r2SCAN+rVV10 gives polar orthorhombic (Pca21) ZrO2 with Si on 6.25% of the cation sites ((001) film at -2% biaxial strain, one quasi-random Zr30Si2O64 cell, single domain, axis 1 the long one and 3 along the polarization as counted from fluorite) (remark: not checked against measurements) a piezoelectric constant e31 of -0.92 C/m², a piezoelectric constant e32 of -1.92 C/m², a piezoelectric constant e15 of -0.11 C/m² and a piezoelectric constant e24 of 1.03 C/m².